Calculations on K on C's site in 4H-SiC in P63mc (on the 2b site with 4 Si neighbours at a mean 1.88 Å) with r2SCAN meta-GGA yield a distance from the K atom to its nearest neighbour, Si (charge +1) of 2.66 Å, a displacement of the K atom from the lattice site (charge +1) of 0.02 Å, a distance from the K atom to its nearest neighbour, Si (charge -1) of 2.70 Å, a displacement of the K atom from the lattice site (charge -1) of 0.05 Å, a distance from the K atom to its nearest neighbour, Si (charge -2) of 2.71 Å and a displacement of the K atom from the lattice site (charge -2) of 0.05 Å.